Computed values

compound, space group, case, functional, remark, IP [eV]
orthorhombic Pr3OsO7, Cmcm, "(001)-oriented surface, outermost layer Pr2O3, subsurface 2 O, from the bulk band edges", r²SCAN, 4f levels left out, 3.52
orthorhombic Ag2GeTe2Se, Cmc2_1, "(110)-oriented surface, outermost layer GeTeSe, subsurface Ag, from the bulk band edges", r2SCAN+rVV10, -, 5.18
trigonal Ca2MgO3, P-3m1, "(10-11)-oriented surface, outermost layer a half-occupied layer of Ca, subsurface O and Ca, from the bulk band edges", HSE06, -, 4.44
delafossite YCuO2, R-3m, "(01-15) surface, ending in half a plane of YO2 over Cu, from the bulk band edges", HSE06, -, 5.91